Q: What does collision-limit rate theory on PBE0-D3(BJ)//ωB97X-D3(BJ) give for the ligand-exchange reaction Ni(tmeda)Cl2(g) + AlH3(g) → NiH(tmeda)Cl(g) + AlH2Cl(g) (tmeda: tetramethylethylenediamine) (remark: not checked against measurements; no saddle was found, and the real rate may be far lower; a ground state's spin is unsure; the pair may be trapped as a complex)?
A: The log10 of an upper limit on the rate constant (cm³ molecule⁻¹ s⁻¹) at 100 °C in the high-pressure limit is -9.6, the log10 of an upper limit on the rate constant (cm³ molecule⁻¹ s⁻¹) at 200 °C in the high-pressure limit is -9.5, the log10 of an upper limit on the rate constant (cm³ molecule⁻¹ s⁻¹) at 300 °C in the high-pressure limit is -9.4 and the log10 of an upper limit on the rate constant (cm³ molecule⁻¹ s⁻¹) at 400 °C in the high-pressure limit is -9.3.